First-principles data

- bare W(110) versus amorphous HfO2 with 6.7 OH per nm², initial uptake of tetrakis(dimethylamido)hafnium after the inhibitor 1,2,4-triazole (100 Pa; a layer with a one-molecule gap in each cell wherever it stays), precursor at 10 Pa: transition-state theory on r2SCAN+rVV10 (no better than guessing on published processes) (remark: this method missed its lab check on sticking probabilities; first steps on ideal surfaces, not a film's selectivity; one patch of a glass that a learned potential made; the limits are for a further step that takes 1 s or no time; this approach missed its lab check on selectivity; uptake on W(110) may be too high) lower bound on the base-10 logarithm of the uptake rate on W(110) relative to HfO₂ at 150 °C 0.0, upper end of the range of log10(rate on W(110) / rate on HfO₂) for uptake at 150 °C 3.2